First-principles data

formula; space group; case; functional; result
Ge1 N2 Sc1 Ti2; No. 186; (10-10) face; RPBE; ΔE_H (RPBE) -0.35 eV
Ni1 Sn3 Y1; No. 139; (112) face; RPBE; "ΔE_H (RPBE) -0.13 eV; CH3 adsorption energy using the revised PBE functional of Hammer, Hansen and Nørskov 0.77 eV; energy of adsorption of H minus that of CH3 using the Hammer–Hansen–Nørskov revised PBE (RPBE) functional -0.90 eV"